Task: estimate the PBEsol result for Ba3SrH4N4 (Imm2).
Answer: bulk modulus B 42 GPa

Task: estimate the PBEsol result for ordered RbI0.5Cl0.5 (Amm2, #38).
Answer: bulk modulus B 12 GPa

Q: What does PET-MAD-S 1.6 (machine-learned potential) give for Cu2ZnTiS4 (I-42m)?
A: The bulk modulus B is 83 GPa.